We ran r2SCAN meta-GGA on glassy Fe0.48Co0.22Si0.19B0.11 (remark: a learned potential made the glass) and found that its gravimetric density is 7.067 g/cm^3, its average coordination number is 12.115, its bond length (mean) is 2.485 Å and its energy of formation is -0.079 eV atom⁻¹.